HSE06 on r2SCAN geometries run on low-density a-InGaZnO4 (ρ = 5.53 g/cm³), In atom (bonded to 5 O; to 4 O without the defect; 3.88 Å from the defect) at interstitial H (charge +1; as a hydroxyl; nearest metals Zn at 2.4 Å, In at 2.6 Å, In at 2.7 Å, Ga at 2.9 Å and In at 3.4 Å) (remark: such values missed their lab check, which had only other elements; a learned potential made the glass; includes a lasting rearrangement of the glass) finished: quadrupole coupling C_Q of ¹¹⁵In = -225 MHz
harmonic transition-state theory on optB88-vdW//rev-vdW-DF2 run on elementary step SiHF2* + * → SiHF* + F* on Ru(0001) (remark: the same calculation in rev-vdW-DF2 missed its lab check on barriers; a bond is so stretched that an adsorbate may be little more than its pieces; further bonds break past the saddle) finished: log10 of the backward rate constant in s⁻¹ (300 °C, per site at unit coverages) = 10.2
r2SCAN+rVV10 run on OH-covered a-SiO2 with 4.1 OH nm⁻², reaction O-H* + O-MoOCl3* → (O)2MoOCl2* + HCl (later ligand exchange; following O-H* + MoOCl4 → O-MoOCl3* + HCl; the grafted Mo is bonded to one O and one OH of the surface), 1.45 nm² surface cell (remark: one patch of a glass that a learned potential made) finished: zero-point correction to the activation barrier = -0.11 eV, zero-point correction to the reaction energy (to the separated products) = -0.16 eV
HISS run on monoclinic hafnium oxide in P21/c, monoclinic, interstitial gold atom, spin magnetic moments of 0 and 1 μB in charge states +3 and +2, respectively (remark: one charge is never the lowest (negative U); such barriers missed their lab check, and real ones can be far lower) finished: Marcus capture barrier (electron capture at charge +3) = 0.96 eV
RPBE run on Ge diffusion along the Σ9 (221)[1-10] symmetric tilt grain boundary in fcc Al (remark: the same calculation in r2SCAN missed its lab check) finished: migration barrier of the pair of substitutional Ge and a vacancy on Al sites (along [1-10]) = 0.23 eV, migration barrier of the pair of substitutional Ge and a vacancy on Al sites (along [11-4]) = 0.37 eV, migration barrier of the Ge interstitial or interstitialcy (along [1-10]) = 0.28 eV, migration barrier of the Ge interstitial or interstitialcy (along [11-4]) = 0.53 eV
DFT-r2SCAN run on β-silicon nitride, native silicon interstitial, spin magnetic moments of 1 and 0 μB in charge states +1 and 0, respectively (remark: the spin is unsure; such values missed their lab check) finished: relaxation energy (charge +1, from the geometry of charge 0) = 1.11 eV, Huang Rhys factor (charge +1, from the geometry of charge 0) = 29, effective phonon energy (charge +1, along the +1/0 configuration coordinate) = 33 meV, relaxation energy (charge 0, from the geometry of charge +1) = 0.80 eV, Huang Rhys factor (charge 0, from the geometry of charge +1) = 16, effective phonon energy (charge 0, along the +1/0 configuration coordinate) = 40 meV
optB88-vdW//r2SCAN+rVV10 run on Si(100)-(2×1), with one H on each dimer atom, reaction SiH3(NSi2H6) → SiH3* + NSi2H6* (opening one of the surface's Si-Si bonds), 1.18 nm² cell (remark: not checked against measurements) finished: reaction energy (from the separated reactants to the adsorbed products) = -0.25 eV
optB88-vdW//rev-vdW-DF2 run on the reaction SiF2CH3* → SiFCH3* + F* on Si-terminated C49-TiSi2(021) (axes a < c < b) (remark: not checked against measurements) finished: reaction energy (each species adsorbed separately) = 0.21 eV
optB86b-vdW run on 2L BN (parallel stacking, Ab Bc → Ab Ca sliding), biaxially strained by -1%, stacking written from the bottom layer up, anion sites capitalized (remark: not checked against measurements) finished: lattice constant (fixed at the lone layer's with this strain) = 2.485 Å, change in the electrostatic potential step (vacuum above minus below) = -265.3 mV, switchable 2D polarization (half the magnitude of the change in the vertical dipole per area) = 1.174 pC/m, 2D elastic constant C11 of one layer = 308.2 N/m, 2D elastic constant C12 of one layer = 76.3 N/m
DFT-r2SCAN run on C at the Σ19 (116)[1-10] symmetric tilt grain boundary in bcc Mo, one solute atom per 0.61 nm² (remark: this method missed its lab check) finished: segregation energy from an interstitial site in bulk Mo (negative if bound) (most stable site) = -2.50 eV
PBEsol on r2SCAN+rVV10 geometries run on TiN(001)/P4mm-BaTiO3(001)/TiN(001) capacitor under short-circuit boundary conditions, 16 cation planes thick, ending in TiO2 below and BaO above, rock-salt TiN strained to fit the film, abrupt single-domain model (remark: not checked against measurements; the electrode is strained by up to 6.1%; carriers spilled into the film in r2SCAN+rVV10, so barriers and fields reflect a pinned band edge, not the interface; rough, as the potential in the film isn't linear; such voltages were far off in lab checks, mostly with the wrong sign) finished: built-in voltage (top electron barrier minus bottom, at zero displacement field) = -0.30 V
a collision-limit estimate on CCSD(T)//PBE0-D3(BJ) run on the gas-phase reaction ZnH(NHtBu) → ZnH + NHtBu (remark: not checked against measurements) finished: log10 of an upper bound on the high-pressure rate constant in s⁻¹ (200 °C) = -20.7, log10 of an upper bound on the high-pressure rate constant in s⁻¹ (300 °C) = -14.0, log10 of an upper bound on the high-pressure rate constant in s⁻¹ (400 °C) = -9.2
rev-vdW-DF2 run on CH3OH/Ir(111) with 1.9 EtCp nm⁻² preadsorbed, surface cell area 1.61 nm² finished: net Bader charge on the adsorbate = -0.07 e, work function change on adsorption = 0.13 eV, highest harmonic wavenumber of the adsorbate = 3318 cm-1